Computed values

compound; case; theory; remark; adsorption energy, negative when adsorption is favourable [eV]
clean p(2×2) Si(100) with tilted (buckled) surface dimers and adsorbed W(CO)₆; coverage 0.85 per nm², intact; HSE06-D3//r²SCAN+rVV10; "the same calculation in r2SCAN+rVV10 missed its lab check; at best metastable, as a reacted form is lower in r2SCAN+rVV10"; -0.79